Calculated properties

Task: estimate the HSEsol result for Ge11 S8 Se20 Si3 (space group P222).
Answer: calculated minimum direct band gap 2.21 eV, calculated E$_{gap}$ with SO coupling 2.06 eV, density 2.71 g/cm^3 and formation energy with respect to competing phases 48 meV per atom

Task: estimate the r²SCAN+U result for a (01-12)-oriented surface of Cr2 Ge2 Ni2 O9 (space group P-3c1).
Answer: ionization potential (IP) 5.9 eV

Q: What does DFT-r2SCAN give for Be1 Li2 Te2 (space group I-42d)?
A: The net spin moment is 0.0 μB/atom.

Task: estimate the r²SCAN+U result for Ba2 Fe1 Nb3 O12 Rb2 (space group R3m).
Answer: site magnetic moment (max.) 4.05 Bohr magnetons, saturation magnetic polarisation J$_s$ 0.00 T and magnetic energy difference ΔE = E$_{other}$ − E$_{FM}$ (lowest-energy other order) -19 meV per magnetic atom

Q: What does DFT-r2SCAN give for Mg7 N6 Si1 (space group Ibam)?
A: The average volume per atom is 11 Å³ per atom.

Task: estimate the DFT-r2SCAN result for B1 ScAs (spin polarisation off).
Answer: enthalpy of formation -1.6 eV atom⁻¹
In the lab, ScAs (NaCl type, Fm-3m) shows a formation enthalpy of -272.7 kJ/mol, or -1.413 eV/atom (298 K).

Task: estimate the r²SCAN+rVV10 result for a (11-20)-oriented surface of Br1 Cl1 Na2 Rb2 Sb2 Sn2 (space group P-3m1).
Answer: γ$_{surf}$ 0.5 J m-2

Q: What does DFT-r2SCAN give for a (331)-oriented surface of Al2 Cu1 Ni1 (space group Fm-3m) (spin polarisation off)?
A: The γ$_{surf}$ is 1.6 J m-2.

Task: estimate the DFT-r2SCAN result for NiCrO2 (space group P21/m).
Answer: enthalpy of formation -1.7 eV atom⁻¹

Task: estimate the DFT-r2SCAN result for O6 Sr3 U1 (space group P2$_1$/c).
Answer: B$_0$ 102 GPa

Q: What does DFT-r2SCAN give for Br1 I1 Pd1 (space group P4$_2$/n)?
A: The B$_0$ is 9 GPa.

Q: What does DFT-r2SCAN give for Sm3O4F (space group R-3m)?
A: The enthalpy of formation is -3.9 eV atom⁻¹.